{"compound": "zircon (ZrSiO4)", "system": "Mg replacing Si", "method": "DD-RSH-CAM", "remark": "this charge state isn't settled", "minimum Mg–O interatomic distance in charge state +4 [angstrom]": 1.90, "off-center displacement of Mg (charge state +4) [angstrom]": 2.17, "minimum Mg–O interatomic distance in charge state +3 [angstrom]": 1.82, "off-center displacement of Mg (charge state +3) [angstrom]": 1.97, "minimum Mg–O interatomic distance in charge state +2 [angstrom]": 1.82, "off-center displacement of Mg (charge state +2) [angstrom]": 1.73}